Simulation summary

compound, case, method, remark, result
interstitial O2 molecule in amorphous In-Ga-Zn oxide (In:Ga:Zn = 2:1:1), "at a site beside a void where it rests at charge 0 as a triplet O2 molecule, with O bonded to no metal, and O bonded to Zn at 2.38 Å, In at 2.63 Å, Fermi level at the conduction band minimum, against O2 gas", HSE06, "a learned potential made the glass; not checked against measurements, and a related check on crystals missed; without dispersion; one site in one model", "E_form, charge state 0 1.30 eV; E_form, charge state -1 0.72 eV; E_form, charge state -2 -0.10 eV"
self-trapped holes (a peroxide at charge +2) in amorphous In-Ga oxide (In:Ga = 3:1), "on atoms within a few Å of an O site at the top of the valence band, originally bonded to Ga at 2.03 Å, In at 2.08 Å, In at 2.08 Å, Fermi level at the conduction band minimum, against the perfect film", r²SCAN, "a learned potential made the glass; not checked against measurements, and a related check on crystals missed; a single hole may be bound too weakly; one site in one model", "E_form, charge state +1 1.26 eV"
atomic Si on Ru(10-11), -, RPBE//rev-vdW-DF2, the same calculation in rev-vdW-DF2 missed its lab check, "E_f (vs. SiH4(g), H2(g)) -1.67 eV"
Hf(NH)Cl4 adsorbed on Hf/N-terminated HfN(100), -, r2SCAN+rVV10//rev-vdW-DF2, the same calculation in rev-vdW-DF2 missed its lab check; the program warned about an electronic state, "formation energy referenced to solid Hf and gas-phase HCl, NH3 and H2 -12.24 eV"
fluorine incorporated in place of oxygen in the amorphous InGaZnO4 network, "O site originally coordinated by Ga (1.83 Å) and three In (2.11, 2.18, 2.27 Å), E_F at the CBM, referenced to ½F2 and ½O2", HISS, a learned potential made the glass; not checked against measurements; one site in one model, "E_form, charge state +1 -0.17 eV"
atomic H adsorbed on Ni/Si-terminated NiSi(111) precovered with 1.9 (Cp) per nm², surface cell area 1.54 nm², rev-vdW-DF2, this method missed its lab check on clean surfaces, ΔE_f (vs. H2(g)) -0.59 eV
a-In-Ga-Zn-O (In:Ga:Zn = 4:2:3) containing an F_i defect, "site of a threefold-coordinated fluoride anion at charge -1, F bound to Zn at 2.00 Å and In at 2.24 and 2.25 Å, E_F at the bottom of the conduction band, with respect to ½F2", HSE06 (relaxed in HSE06), a learned potential made the glass; not checked against measurements; one site in one model, "E_form, charge state -1 -2.83 eV"
adsorbed CoCl on Si-terminated CoSi2(111) carrying 2.7 pre-adsorbed Co per nm², surface cell area 1.12 nm², rev-vdW-DF2, this method missed its lab check on clean surfaces; the program warned about an electronic state, "formation energy relative to Co(s), HCl(g) and H2(g) -1.06 eV; adsorption energy relative to that on the clean surface (positive = destabilized) 0.11 eV"